DFT results

Ti$_4$Ge(PO$_4$)$_6$ in R3, no. 146 by r²SCAN+U → E$_{form}$ -2.74 eV/atom
RaLa$_2$F$_8$ in C2/m, no. 12 by DFT (r2SCAN) → mean Ra Bader volume 27.1 Å^3, mean La Bader volume 17.6 Å^3, mean F Bader volume 14.9 Å^3
Chevrel-phase AgMo$_6$S$_8$ by DFT (r2SCAN) → stiffness coefficient c$_{11}$ 103 GPa, stiffness coefficient c$_{12}$ 51.7 GPa, stiffness coefficient c$_{13}$ 63.3 GPa, stiffness coefficient c$_{33}$ 220 GPa, stiffness coefficient c$_{44}$ 37.7 GPa, stiffness coefficient c$_{14}$ 16.1 GPa
AgSe$_3$ in I4/mmm, no. 139 by DFT (r2SCAN) → reflectance at 450 nm 76 %, reflectance at 550 nm 75 %, reflectance at 633 nm 81 %, reflectance at 650 nm 83 %